DFT results

Crystal  Symmetry  System  Method  Remark  Result
alpha-quartz silica  -  defect pair of magnesium replacing silicon and tin replacing silicon  HSE06  -  total magnetisation (charge state -1) 1 μB; total magnetisation (charge state -2) 0 μB
monoclinic zirconia  No. 14  defect pair of tantalum replacing zirconium and interstitial oxygen  HSE06  Ta_Zr–O_i(-2) is lower with its parts further apart  total magnetisation (charge state -2) 1 μB